Calculated properties

Task: estimate the G0W0@ωB97X-D3(BJ)//ωB97X-D3(BJ) result for gaseous CrCl3 (name: chromium trichloride) (remark: not checked against measurements).
Answer: negative of the energy of occupied level 13 relative to vacuum, counted from the highest, degenerate levels grouped 25.1 eV and negative of the energy of occupied level 14 relative to vacuum, counted from the highest, degenerate levels grouped 25.4 eV

Task: estimate the G0W0@ωB97X-D3(BJ)//ωB97X-D3(BJ) result for gaseous GeBrI2 (name: bromodiiodogermyl radical) (remark: not checked against measurements).
Answer: negative of the energy of occupied level 13 relative to vacuum, counted from the highest, degenerate levels grouped 12.8 eV, negative of the energy of occupied level 14 relative to vacuum, counted from the highest, degenerate levels grouped 16.4 eV, negative of the energy of occupied level 15 relative to vacuum, counted from the highest, degenerate levels grouped 16.9 eV, negative of the energy of occupied level 16 relative to vacuum, counted from the highest, degenerate levels grouped 21.4 eV, negative of the energy of occupied level 17 relative to vacuum, counted from the highest, degenerate levels grouped 22.0 eV and negative of the energy of occupied level 18 relative to vacuum, counted from the highest, degenerate levels grouped 24.4 eV

Q: What does G0W0@ωB97X-D3(BJ)//ωB97X-D3(BJ) give for gaseous WH2Cl4 (name: tetrachlorodihydridotungsten) (remark: not checked against measurements)?
A: The negative of the energy of occupied level 13 relative to vacuum, counted from the highest, degenerate levels grouped is 25.9 eV.

Q: What does G0W0@ωB97X-D3(BJ)//ωB97X-D3(BJ) give for gaseous CrO2HEt (name: ethylhydridodioxochromium) (remark: not checked against measurements)?
A: The negative of the energy of occupied level 13 relative to vacuum, counted from the highest, degenerate levels grouped is 21.4 eV, the negative of the energy of occupied level 14 relative to vacuum, counted from the highest, degenerate levels grouped is 25.8 eV, the negative of the energy of occupied level 15 relative to vacuum, counted from the highest, degenerate levels grouped is 27.8 eV and the negative of the energy of occupied level 16 relative to vacuum, counted from the highest, degenerate levels grouped is 28.4 eV.